Calculated properties

PBE+D3(BJ) run on ordered SnS₁.₄Se₀.₆ (Cm, #8), two-dimensional structure, number of layers: 2 finished: hole mass (harmonic mean over directions) = 0.404 m_e
DFT (r2SCAN) run on MgV₂O₆ (Amm2, #38) (remark: doubtful) finished: hole mass (harmonic mean over directions) = 2.633 m_e
DFT (PBE) run on MgZnAl8Hf2N12 (Cm) finished: hole mass (harmonic mean over directions) = 1.418 m_e
DFT (PBE) run on Sr2HfTiO6 (I4/m) (remark: doubtful) finished: hole mass (harmonic mean over directions) = 1.783 m_e
DFT (LDA) run on ordered Hf₀.₈Zr₀.₂Se₂ (C2/m, #12) finished: hole mass (harmonic mean over directions) = 0.488 m_e
DFT (r2SCAN) run on Cu₂Ag₂SO (Cmm2, #35) finished: hole mass (harmonic mean over directions) = 0.365 m_e, highest zone-centre vibration of the computed cell = 605.2 cm⁻¹
DFT (PBE) run on Sb₂SSeTe (P2₁/m, #11) (remark: doubtful: the gap is so narrow that the bands may be inverted) finished: hole mass (harmonic mean over directions) = 0.201 m_e
DFT (PBEsol) run on CdZnSiO₄ (I2₁2₁2₁, #24) (remark: doubtful) finished: hole mass (harmonic mean over directions) = 4.444 m_e
DFT (r2SCAN) run on Hf2TiS6 (C2/m) finished: hole mass (harmonic mean over directions) = 0.587 m_e
r²SCAN+D3(BJ) run on ordered InTe₀.₅Se₀.₅ (Cm, #8), two-dimensional structure, number of layers: 2 finished: hole mass (harmonic mean over directions) = 2.733 m_e
DFT (PBEsol) run on GeSn2N4 (P21/m) (remark: doubtful: two programs disagree under PBEsol) finished: hole mass (harmonic mean over directions) = 4.101 m_e
rVV10 run on MgSnGe₂O₄ (Amm2, #38) finished: hole mass (harmonic mean over directions) = 1.396 m_e, highest zone-centre vibration of the computed cell = 580.4 cm⁻¹